{"formula": "interstitial oxygen near the interface between amorphous Al2O3 and bixbyite In2O3(001)", "case": "d = 5.0 Å from interface 1 into a-Al2O3, first shell: 2 Al / 1 O (charge 0), 3 Al (charge -2)", "xc": "HISS", "remark": "one site in one model; a metastable level in HSE06; its depth differs with its charge; the same calculation in HSE06 missed its lab check", "0/-1 ionization level above the VBM of bixbyite In2O3 [eV]": 3.10, "-1/-2 ionization level above the VBM of bixbyite In2O3 [eV]": 2.11}